Calculated properties

α-cristobalite SiO2(101) with 4.9 single silanols per nm², reaction O-GaMe2* + AcOH → O-GaMe(OAc)* + CH4 (co-reactant's ligand exchange; following O-H* + GaMe3 → O-GaMe2* + CH4; the grafted Ga is bonded to one O and one OH of the surface), 1.63 nm² cell / HSE06-D3(BJ)//r2SCAN+rVV10 with a ωB97M-V cluster correction (remark: not checked against measurements; includes a rearrangement of the surface) / binding energy of the reactant to the surface (negative if bound): -0.96 eV
Si(111) whose top-layer Si atoms each carry one H, etch step Cl2(g) → Cl (on a further Si) + Cl (on a further Si), with the surface's Si-Si and Si-Si parted, and Si-H formed (the first reaction of Cl2 near the Si-Si back bond of (*Si)SiCl3; once the site has reacted with 2 HCl), in-plane supercell area: 1.15 nm2 / HSE06-D3(BJ)//r2SCAN+rVV10 (remark: not checked against measurements) / adsorption energy E_ads prior to reaction, with negative values for exothermic adsorption: -0.29 eV / ΔE from the separated reactants to the product: -0.81 eV
Ge(100)-2×1 with both atoms of every dimer capped by a single H, reaction Ge-H* + AlMe2(OiPr) → Ge-Me* + AlHMe(OiPr) (ligand's swap with surface hydrogen), 1.28 nm² simulation cell / HSE06-D3(BJ)//r2SCAN+rVV10 (remark: not checked against measurements) / E_ads of the unreacted molecule (negative = bound): -0.76 eV / reaction energy from separated reactants to separated products: 0.09 eV / energy of reaction from isolated reactants to adsorbed products, before any product desorbs: -0.59 eV / ΔE_des of the gaseous product: 0.69 eV